La5PdTe4 (space group I4/m) was studied in DFT-r2SCAN, where its γ (most stable face and termination) equals 0.49 J/m² and its work function ϕ of the energetically favoured termination of the easiest-to-form crystal face equals 2.97 eV.
Within DFT-r2SCAN, Ti5C3O2 (space group C2/m) is found to have a γ (most stable face and termination) of 1.89 J/m² and a work function ϕ of the energetically favoured termination of the easiest-to-form crystal face of 3.35 eV.
Sr4LaThW4N12 (space group Cmmm) was studied in DFT-r2SCAN, where its γ (most stable face and termination) equals 0.65 J/m².
Within r2SCAN+rVV10, RbPt2In3 (space group P4/nmm) is found to have a γ (most stable face and termination) of 0.21 J/m² and a work function ϕ of the energetically favoured termination of the easiest-to-form crystal face of 1.77 eV.
LaNb3O6 (space group P63/mcm) was studied in DFT-r2SCAN, where its γ (most stable face and termination) equals 1.52 J/m².
NbCrC (space group P4/nmm) was studied in DFT-r2SCAN, where its γ (most stable face and termination) equals 1.59 J/m² and its work function ϕ of the energetically favoured termination of the easiest-to-form crystal face equals 3.24 eV.
Within DFT-r2SCAN, CsRh8Al6Te2 (space group P4/mmm) is found to have a γ (most stable face and termination) of 0.24 J/m² and a work function ϕ of the energetically favoured termination of the easiest-to-form crystal face of 0.98 eV.
Within r2SCAN+rVV10, CsBa3Si4 (space group P2_1/m) is found to have a γ (most stable face and termination) of 0.22 J/m².
Ti6C5O (space group P4/mmm) was studied in DFT-r2SCAN, where its γ (most stable face and termination) equals 1.68 J/m² and its work function ϕ of the energetically favoured termination of the easiest-to-form crystal face equals 1.92 eV.
Ba5Zr4O12 (space group I4/mmm) was studied in DFT-PBEsol, where its γ (most stable face and termination) equals 0.42 J/m² and its work function ϕ of the energetically favoured termination of the easiest-to-form crystal face equals 2.49 eV.
CsZr28Se30 (space group Pmm2) was studied in DFT-r2SCAN, where its γ (most stable face and termination) equals 0.18 J/m² and its work function ϕ of the energetically favoured termination of the easiest-to-form crystal face equals 0.86 eV.
Y6Al2N (space group Fm-3m) was studied in DFT-r2SCAN, where its γ (most stable face and termination) equals 0.93 J/m² and its work function ϕ of the energetically favoured termination of the easiest-to-form crystal face equals 2.87 eV.
SrPdBN (space group P4/nmm) was studied in DFT-r2SCAN, where its γ (most stable face and termination) equals 0.65 J/m².
Lu2RuAl (space group P4/mmm) was studied in DFT-r2SCAN, where its γ (most stable face and termination) equals 0.68 J/m² and its work function ϕ of the energetically favoured termination of the easiest-to-form crystal face equals 2.93 eV.
Within DFT-r2SCAN, Ba8Ta7O24 (space group P-3m1) is found to have a γ (most stable face and termination) of 0.57 J/m² and a work function ϕ of the energetically favoured termination of the easiest-to-form crystal face of 1.83 eV.
BaLa9Ge2S8 (space group R-3m) was studied in DFT-r2SCAN, where its γ (most stable face and termination) equals 0.60 J/m² and its work function ϕ of the energetically favoured termination of the easiest-to-form crystal face equals 2.00 eV.
Within r2SCAN+rVV10, cuprite Cu2O is found to have a γ (most stable face and termination) of 0.76 J/m² and a work function ϕ of the energetically favoured termination of the easiest-to-form crystal face of 5.24 eV.
BaZr4Tc3Sb (space group I4/mmm) was studied in DFT-r2SCAN, where its γ (most stable face and termination) equals 0.23 J/m² and its work function ϕ of the energetically favoured termination of the easiest-to-form crystal face equals 1.89 eV.
Within DFT-r2SCAN, Sc2Ti6N7 (space group Fm-3m) is found to have a γ (most stable face and termination) of 1.53 J/m².
CsK2Sc9Te12 (space group P-3m1) was studied in r2SCAN+rVV10, where its γ (most stable face and termination) equals 0.45 J/m² and its work function ϕ of the energetically favoured termination of the easiest-to-form crystal face equals 1.85 eV.
Within r2SCAN+rVV10, CsCu3S2 (space group P-3m1) is found to have a γ (most stable face and termination) of 0.34 J/m².
Ba2Nb2O5N (space group P4/mmm) was studied in DFT-PBEsol, where its γ (most stable face and termination) equals 0.64 J/m² and its work function ϕ of the energetically favoured termination of the easiest-to-form crystal face equals 1.23 eV.
CaGe (space group Cmcm) was studied in DFT-r2SCAN, where its γ (most stable face and termination) equals 0.70 J/m² and its work function ϕ of the energetically favoured termination of the easiest-to-form crystal face equals 3.41 eV.
Ba2Mg14Pt8Cu21 (space group R-3m) was studied in DFT-r2SCAN, where its γ (most stable face and termination) equals 0.14 J/m² and its work function ϕ of the energetically favoured termination of the easiest-to-form crystal face equals 1.87 eV.
Within DFT-r2SCAN, BaZr12C9O6 (space group C2/m) is found to have a γ (most stable face and termination) of 0.61 J/m² and a work function ϕ of the energetically favoured termination of the easiest-to-form crystal face of 1.39 eV.
BaTi15C12O6 (space group C2/m) was studied in DFT-r2SCAN, where its γ (most stable face and termination) equals 0.24 J/m².
V3Mo2Re4N8 (space group P-6m2) was studied in DFT-r2SCAN, where its γ (most stable face and termination) equals 1.61 J/m² and its work function ϕ of the energetically favoured termination of the easiest-to-form crystal face equals 7.25 eV.
Within DFT-r2SCAN, CsSc4FeIrTe2 (space group P4/mmm) is found to have a γ (most stable face and termination) of 0.24 J/m² and a work function ϕ of the energetically favoured termination of the easiest-to-form crystal face of 1.06 eV.
Ba5Sb4Te3 (space group P-3m1) was studied in r2SCAN+rVV10, where its γ (most stable face and termination) equals 0.38 J/m² and its work function ϕ of the energetically favoured termination of the easiest-to-form crystal face equals 3.57 eV.
Within DFT-r2SCAN, CsNaZr6Co2P4S4 (space group R-3m) is found to have a γ (most stable face and termination) of 0.34 J/m² and a work function ϕ of the energetically favoured termination of the easiest-to-form crystal face of 1.89 eV.
Within DFT-r2SCAN, Ba2NbO4 (space group I4/mmm) is found to have a γ (most stable face and termination) of 0.49 J/m².
Within DFT-r2SCAN, L12 ZrIr3 (space group Pm-3m) (element: Ir) is found to have a γ (most stable face and termination) of 2.59 J/m², a work function ϕ of the energetically favoured termination of the easiest-to-form crystal face of 4.70 eV and an iridium share of the lowest-energy facet viewed down the surface normal of 74 %.